Computed values

With r²SCAN, we obtain for the BaGe₃SiO₉(112̄2) surface (P6̄c2, No. 188) a VBM depth below vacuum of 6.46 eV. With r²SCAN+rVV10, we obtain for the CsAlTe₃(130) surface (P2₁/c, No. 14) a γ_surf of 0.23 J m⁻². Calculations on interstitial Cu in KNdO2 (R-3m) with r²SCAN (remark: may include the filling of a band) yield a binding energy Eb of one inserted Cu atom of -4.30 eV. Calculations on the (1110) surface of Zn5SeS4 (I-4m2) with HSE06, as a correction to r²SCAN+rVV10 yield a HSE06 ionization potential of 6.57 eV and a HSE06 electron affinity of the most stable surface of 3.44 eV. Calculations on Sc₂Ni₅B₄ (C2/m, No. 12) with r²SCAN yield a volume of 10.8 Å³ per atom. With r²SCAN+rVV10, we obtain for the MgPd₂Sb(110) surface (Fm3̄m, No. 225) a work function Φ of 4.36 eV. With r²SCAN+rVV10, we obtain for TiP₂ (Pnma, No. 62) (remark: metallic, and in good metals electrons carry most of the heat) an electronic thermal conductivity at 300 K from the Wiedemann–Franz law (r2SCAN) of 15.00 W/(m·K), a Debye sound velocity of 5.29 km/s, a fastest elastic wave speed in any crystal direction of 8.68 km/s, a lowest elastic wave velocity along any direction of 3.92 km/s, a polycrystalline acoustic impedance of 34.2 MRayl and a minimum lattice thermal conductivity at 300 K (Cahill model) of 1.29 W/(m·K). Calculations on PrPd₃O₄ (Pm3̄n, No. 223) with r²SCAN yield a mass per unit volume of 8.51 g cm⁻³, an energy relative to competing phases of 36 meV atom⁻¹ and a DOS at EF of 0.40 per eV per atom.